{"formula": "θ-alumina", "case": "Mg incorporated on the Al sublattice, charge +1, spin 1, on the Al site with 6 O at a mean 1.93 Å, about Cs symmetry, nucleus: O with 2 Al at 1.73 Å and 1 Mg at 1.94 Å, 2.82 Å from the atom with the most spin", "xc": "PBEsol on HSE06 geometries", "a_iso(¹⁷O) [MHz]": -3.52, "A_dip(¹⁷O) (A∥ = A_iso + 2A_dip) [MHz]": -6.16, "¹⁷O CQ [MHz]": 1.99, "Voronoi spin population of the atom [electrons]": 0.089}
{"formula": "monoclinic HfO2", "sg": "P21/c", "case": "F on O's site next to In on Hf's site, charge -1, spin 1/2, on the O site with 3 Hf at a mean 2.08 Å, about C1 symmetry, nucleus: O with 2 Hf at 1.97 to 2.06 Å and 1 In at 2.16 Å, 2.16 Å from the atom with the most spin", "xc": "HSE06", "remark": "this charge is never the stable one", "a_iso(¹⁷O) [MHz]": -84.4, "A_dip(¹⁷O) (A∥ = A_iso + 2A_dip) [MHz]": -6.15, "¹⁷O CQ [MHz]": -1.50, "EFG asymmetry parameter η": 0.65, "Voronoi spin population of the atom [electrons]": 0.053, "spin-up minus spin-down s occupation in the atom's PAW sphere [electrons]": 0.009}
{"formula": "monoclinic ZrO2", "sg": "P21/c", "case": "C on O's site next to Nb on Zr's site, charge -2, spin 1/2, on the O site with 4 Zr at a mean 2.21 Å, about C1 symmetry, nucleus: O with 2 Zr at 2.05 to 2.12 Å and 1 Nb at 2.10 Å, 2.1 Å from the atom with the most spin", "xc": "DD-PBE0 on HSE06 geometries", "a_iso(¹⁷O) [MHz]": 3.75, "A_dip(¹⁷O) (A∥ = A_iso + 2A_dip) [MHz]": -2.45, "¹⁷O CQ [MHz]": -1.52, "Voronoi spin population of the atom [electrons]": 0.035}